DFT results

1. the product complex of the gas-phase ligand exchange WH3Cl3 + AlH3 → WH4Cl2 + AlH2Cl, singlet: ωB97X-D3(BJ) H-Al Mayer bond order (shorter additional bond between the two reactants) 0.35, H-Al distance (longer additional bond between the two reactants) 2.11 Å, H-Al Mayer bond order (longer additional bond between the two reactants) 0.13, total Hirshfeld charge on the first reactant's atoms -0.21 e